First-principles data

rev-vdW-DF2 predicts that Sn4MgGeO6 (Pmm2, No. 25) (remark: doubtful: it includes the strain energy of another functional's geometry) has a mixing enthalpy with respect to Pmm2 MgSn5O6 and Pmm2 MgGe5O6 of 4.671 meV atom⁻¹.